Q: What does PBE give for the tetragonal Si3CGe2(100) surface in I-4m2 (H-passivated thin film, t = 3.7 Å)?
A: The valence band maximum below the vacuum level is 4.38 eV.